r²SCAN predicts that CsO2RbZn in Ima2, No. 46 has a V/N of 20.7 Å^3/atom. r²SCAN+rVV10 gives Hg(NO3)2 in Ccce a V/N of 10.7 Å^3/atom.